## GaAlN2 in Cm, neutral Al vacancy (site 1 of 3), 36-atom cell
PBE0@PBE results
theoretical widest gap near the Fermi level: 1.844 eV
theoretical gap between filled and empty levels: 1.107 eV
net spin moment of the cell: 3 μB
largest spin moment on one atom: 0.234 μB

## NbNiSi in F-43m
DFT (PBE) results
remark: doubtful
density of states within about 0.4 eV of the Fermi level: 0.836 states/eV per atom

## ordered AlAs0.2Sb0.8 in R3m
DFT (PBEsol) results
electron effective mass: 0.11 electron masses

## corundum V2O3 in R-3c
RPBE results
remark: doubtful: it includes the strain energy of another functional's geometry
formation energy: -2.08 eV per atom
experimental value: formation enthalpy -290 kcal/mol, or -2.52 eV/atom (298 K)

## SnPtS4, sheet
DFT (PBE) results
theoretical band gap: 1.34 eV

## wurtzite GaAs in P63mc, (11-20) surface, 10.2 Å film
DFT (r2SCAN) results
theoretical smallest direct gap: 1.657 eV
experimental value: bulk GaAs (cubic, F-43m): band gap 1.4 eV (298 K)

## VWO4 in Cmmm, (010) surface, t_film = 13.7 Å
DFT (PBE) results
mean distance to the nearest neighbour: 1.951 Å
distance between the film's outermost nuclei: 13.15 Å
shortest distance between two atoms: 1.867 Å

## NbVO4 in I-4m2
DFT (PBE) results
magnetic moment: 0.31 μB per atom